First-principles data

Task: estimate the r²SCAN molecular dynamics result for one impact of a neutral 50 eV Ar atom on (100)-oriented Si slab with a 2×1 reconstruction and every dimer atom singly terminated by H (normal incidence, impact parameter 0.35 Å to H (1.4 Å above the top) and 0.28 Å to Si (at the top), slab at 0 K, depths below the host's highest atom, negative above it) (remark: one trajectory, not a mean).
Answer: kinetic energy of the projectile (at 0.8 fs) 50.00 eV, kinetic energy of the projectile (at 5 fs) 49.85 eV, kinetic energy of the projectile (at 9.2 fs) 48.75 eV, kinetic energy of the projectile (at 13.5 fs) 44.18 eV, kinetic energy of the projectile (at 18 fs) 37.89 eV and kinetic energy of the projectile (at 23.1 fs) 20.24 eV

Q: What does DD-PBE0 on HSE06 geometries give for a vanadium atom occupying a titanium lattice site in rutile titanium dioxide in P42/mnm (charge 0, spin 1/2, about C2v symmetry, nucleus: O with 3 Ti at 1.93 to 2.00 Å, 5.45 Å from the atom with the most spin, mean of 4 alike) (remark: its structure isn't quite that of the measured centre)?
A: The isotropic ¹⁷O hyperfine coupling a is -1.18 MHz, the axial ¹⁷O hyperfine coupling b (A∥ = a + 2b) is -0.03 MHz and the net spin on the atom (in its Voronoi cell) is 0.000 electrons.

Task: estimate the r2SCAN result for Be at the Σ5 (310)[001] symmetric tilt grain boundary in fcc Cu (one solute atom per 0.81 nm²) (remark: not checked against measurements).
Answer: free-surface segregation energy from a substitutional site in bulk Cu (negative if bound) (solute left where the cleavage finds it) -0.02 eV

Q: What does PBEsol give for the band of the S-H stretch of SH bonded to Hf (one mode per cell) at the reacting site after the step O-Hf(OMe)3* + H2S → O-Hf(OMe)2(SH)* + MeOH (earlier: Hf(OMe)4 monomer binds at O-H and loses OMe as MeOH) on (101) surface of α-cristobalite SiO2 with 4.9 Q³ silanols/nm² (computational cell 1.6 nm² in area) (remark: such values missed their lab check in r2SCAN+rVV10; the product may have lower forms)?
A: The harmonic wavenumber is 2614 cm-1.

Task: estimate the r²SCAN+rVV10 result for a surface Si atom (bonded to 3 Co and Si, and to Br and Ti of the adsorbate; level with the adsorbate-free surface's top heavy atom) beside reacted TiBr4 (split into Br3Ti (on Co and Si) and Br (on Co and Si)) on bare CoSi2(111), ending in a Si-Co-Si trilayer (coverage 0.91 per nm²) (remark: other products may be lower).
Answer: shortest bond length Si-Co 2.22 Å, longest bond length Si-Co 2.28 Å, bond length Si-Si 2.53 Å, bond length Si-Br (to the adsorbate) 2.41 Å and bond length Si-Ti (to the adsorbate) 2.77 Å

Task: estimate the r2SCAN result for an isolated 2.83 nm thick (001) slab of Os2Al3 in I4/mmm (20 atomic layers thick, Al surface and Os subsurface layers on each side, 1.26 Å apart before relaxation).
Answer: density of states at the Fermi level 0.262 states/(eV atom)

Task: estimate the PBEsol on r²SCAN geometries result for the recoil ejection of OH from the surface of initially bare monoclinic HfO2(-111), then modified (added HBr: 0.8 per nm²) (kick along the outward normal to the group OH as a whole, which has 2 O-Hf bonds to the surface and whose O lies 1.11 Å below the highest atom, 1.31 nm² cell at 0 K) (remark: not checked against measurements).
Answer: frozen-atom removal energy (to take neutral OH far away with every atom frozen) 6.70 eV

Task: estimate the r²SCAN+rVV10 result for SiMe4 adsorbed on hydroxylated bixbyite In2O3(111), with 3.4 bridging OH per nm² (intact molecule, surface coverage 0.56 nm^-2) (remark: not checked against measurements).
Answer: adsorption energy (negative if bound) -0.60 eV

Q: What does PBEsol on r²SCAN geometries give for an added Ni atom in a-ZrSiO4 (total charge +2, sample mean over the set of cells) (remark: not checked against measurements; a learned potential made the glass)?
A: The barrier to migrate 10 Å from its lowest site is 1.76 eV.

Task: estimate the r²SCAN on r²SCAN+rVV10 geometries result for a surface Ga atom (bonded to 4 O, and to N of the adsorbate; 0.2 Å below the adsorbate-free surface's top heavy atom) beside reacted SiMe2(NMe2)2 (split into C4H12NSi (on Ga and O) and C2H6N (on Ga)) on clean β-Ga2O3(010) slab (surface coverage 0.73 nm⁻²) (remark: the surface is metastable, as it has a lower form; other products may be lower).
Answer: Bader charge of Ga (ground state) 1.87 e and Bader charge of Ga (with the core hole, counting its charge) 2.22 e

Task: estimate the PBEsol on HSE06 geometries result for a mercury atom occupying a silicon lattice site (Hg_Si) in beta-silicon nitride (charge +1, spin 3/2, about C1 symmetry, nucleus: Si with 4 N at 1.71 to 1.75 Å, 4.2 Å from the atom with the most spin, mean of 2 alike) (remark: the ground state is unsure; the isotropic part lacks core polarization).
Answer: isotropic ²⁹Si hyperfine coupling a 5.23 MHz and axial ²⁹Si hyperfine coupling b (A∥ = a + 2b) 0.14 MHz

Task: estimate the HISS result for a single Si vacancy in the near-interface region of Al2O3 on (001)-oriented Si (4.6 Å into the Si from interface 2, the lower (001) face of Si against Al2O3, at a site bonded to 4 Si) (remark: one site in one model; a metastable level in HSE06; a nearby site is lower; a lower state of another sort isn't counted; not converged with the cell's size; the same calculation in HSE06 missed its lab check).
Answer: transition level above valence band of Si (0/-2) 1.08 eV